{"compound": "Au2Nb(11-20) slab", "space_group": "P6/mmm", "system": "6.9-Å-thick slab", "method": "DFT (PBEsol)", "surface energy per unit area [J/m²]": 2.03}
{"compound": "In2Se5", "space_group": "P1", "system": "S substituting for Se (S_Se) (site 4 of 5), 1 of 20 replaced", "method": "r2SCAN meta-GGA", "theoretical widest gap in the density of states around E_F [eV]": 1.444, "theoretical E_LUMO − E_HOMO [eV]": 1.444}
{"compound": "SnCuAu2", "space_group": "R3m", "method": "HSE06 hybrid DFT", "mean density of states in a window of roughly ±0.4 eV centred on E_F [states/eV per atom]": 0.249}
{"compound": "NbMnRu2", "space_group": "C2/m", "method": "PBEsol+DMFT", "theoretical VBM–CBM gap [eV]": 0.00}
{"compound": "MgCa4", "space_group": "P-421c", "method": "r2SCAN meta-GGA", "unit cell dimension a [Å]": 7.149, "length of lattice vector c [Å]": 7.788, "density [g/cm3]": 1.540, "mean nearest-neighbour distance [Å]": 3.351, "min. internuclear distance [Å]": 3.351}
{"compound": "AlCuSSe", "space_group": "I212121", "method": "HSE06 hybrid DFT", "theoretical widest gap in the density of states around E_F [eV]": 2.632, "theoretical E_LUMO − E_HOMO [eV]": 2.632}
{"compound": "Cr2Mn3Al", "space_group": "P4/mmm", "system": "(110) surface, 5.9 Å film", "method": "MACE-MPA-0 (machine-learned potential)", "surface energy per unit area [J/m²]": 2.33}
{"compound": "Zn5Hf4Ca", "space_group": "P4/mmm", "method": "PET-MAD-S 1.6 (machine-learned potential)", "volume per atom [A^3/atom]": 18.7}
{"compound": "BiSb3Te6(010) slab", "space_group": "Imm2", "system": "12.6-Å-thick slab", "method": "r2SCAN meta-GGA", "mean nearest-neighbour distance [Å]": 2.884, "geometric slab thickness excluding atomic radii [Å]": 16.66, "min. internuclear distance [Å]": 2.684}
{"compound": "ordered Na0.75Li0.25I", "space_group": "Cmmm", "system": "neutral vacancy on the Na sublattice (V_Na) (site 1 of 2), 32-atom cell, μ_i = μ_i(pure element)", "method": "HSE06 hybrid DFT", "remark": "doubtful: it includes the strain energy of another functional's geometry", "E_form [eV]": 4.11}
{"compound": "PtCaGe", "space_group": "P21/c", "method": "r2SCAN+SOC", "mean density of states in a window of roughly ±0.4 eV centred on E_F [states/eV per atom]": 0.249}
{"compound": "Al2Au8Mg", "space_group": "C2/m", "method": "EAM (force field)", "remark": "without LO-TO splitting", "highest Γ-point phonon frequency [1/cm]": 298}
{"compound": "barium chromate (BaCrO4)", "space_group": "Pnma", "system": "(100) facet, 13.5-Å-thick slab", "method": "DFT (PBEsol)", "ionisation energy [eV]": 5.62}
{"compound": "Al3PdSc3Si2(10-10) slab", "space_group": "P-62m", "system": "22.8-Å-thick slab", "method": "r2SCAN+D3(BJ)", "surface energy per unit area [J/m²]": 1.72}
{"compound": "ordered Zr0.5Ti0.5S2", "space_group": "P2/m", "system": "2D form, 1 ML", "method": "r2SCAN meta-GGA", "electron affinity [eV]": 5.70}
{"compound": "SnLiRbCl6", "space_group": "P312", "method": "SevenNet-0 (machine-learned potential)", "C44 [GPa]": 6.07, "ν_VRH": 0.309, "aggregate compressional wave velocity V_P [km/s]": 2.974, "S-wave velocity of the polycrystalline material [km/s]": 1.564, "Debye temperature Θ_D from the average sound velocity [K]": 165.5}